DFT results

TiZrSi2 (Amm2) by RPA@r2SCAN → ΔE_mix vs. Cmcm ZrSi and Cmcm TiSi 35.97 meV/atom